When the recoil ejection of V from the surface of pristine VN(100) (T = 0 K, cell area A = 0.67 nm², E_recoil = 8.125 eV, outward and ⊥ surface, V bound to 5 substrate N atoms, height −0.33 Å relative to the topmost atom, single trajectory) is calculated with r2SCAN molecular dynamics, the kinetic energy of the V along the normal (at 9.58 fs) is 7.35 eV, the kinetic energy of the V along the normal (at 20.09 fs) is 6.38 eV, the kinetic energy of the V along the normal (at 29.65 fs) is 4.98 eV, the kinetic energy of the V along the normal (at 43.39 fs) is 3.00 eV, the kinetic energy of the V along the normal (at 60.09 fs) is 1.74 eV and the kinetic energy of the V along the normal (at 82.55 fs) is 1.09 eV.